GGA-PBE run on LaPd2As2 (I4/mmm), (100) surface, 6.4 Å film finished: work function φ = 3.7 eV
vdW-DF-C09 run on GeBi2SeTe3 (R3m, no. 160), atomically thin sheet, 1-layer (remark: doubtful) finished: IP = 4.6 eV